InP [F-43m], ordered alloy with Bi on 1 of 8 P sites, neutral In8P7Bi cell of symmetry F-43m, in tension along [111], other stresses relaxed
functional: RPBE
true stress σ at a tensile strain of 13.3%: 7.64 GPa
true stress σ at a tensile strain of 15%: 7.44 GPa